## HfS2 [P21/m], holes
r2SCAN + SOC results
Seebeck coefficient S at T = 600 K and doping concentration 1e+18 cm⁻³: 655 μV/K
Seebeck coefficient S at T = 600 K and doping concentration 1e+19 cm⁻³: 458 μV/K
Seebeck coefficient S at T = 600 K and doping concentration 1e+20 cm⁻³: 271 μV/K
Seebeck coefficient S at T = 600 K and doping concentration 1e+21 cm⁻³: 130 μV/K

## AuAsTe [Pca21], holes
HSE06 + SOC results
Seebeck coefficient S at T = 600 K and doping concentration 1e+18 cm⁻³: 630 μV/K
Seebeck coefficient S at T = 600 K and doping concentration 1e+19 cm⁻³: 441 μV/K
Seebeck coefficient S at T = 600 K and doping concentration 1e+20 cm⁻³: 250 μV/K
Seebeck coefficient S at T = 600 K and doping concentration 1e+21 cm⁻³: 95 μV/K

## AgScS$_{2}$ [P$\bar{3}$m1], holes in the valence band
HSE06 + SOC results
Seebeck coefficient S at T = 600 K and doping concentration 1e+18 cm⁻³: 660 μV/K
Seebeck coefficient S at T = 600 K and doping concentration 1e+19 cm⁻³: 465 μV/K
Seebeck coefficient S at T = 600 K and doping concentration 1e+20 cm⁻³: 288 μV/K
Seebeck coefficient S at T = 600 K and doping concentration 1e+21 cm⁻³: 142 μV/K

## AgIn2AsTe2 [I-4m2], holes
r2SCAN + SOC results
remark: The undoped crystal's own electrons and holes change the coefficient by 10 μV/K or more up to 10¹⁹ per cm³ at 300 K, up to 10¹⁹ at 600 K and up to 10²⁰ at 900 K, and the second set's often at heavier doping and lower temperature too. Those values, of which some even have their sign reversed, hang on the gap, and on giving electrons and holes the same relaxation time. r2SCAN usually makes a gap too narrow. HSE06 gives these bands a gap of 0.34 eV
Seebeck coefficient S at T = 600 K and doping concentration 1e+18 cm⁻³: -53 μV/K
Seebeck coefficient S at T = 600 K and doping concentration 1e+19 cm⁻³: 157 μV/K
Seebeck coefficient S at T = 600 K and doping concentration 1e+20 cm⁻³: 193 μV/K
Seebeck coefficient S at T = 600 K and doping concentration 1e+21 cm⁻³: 94 μV/K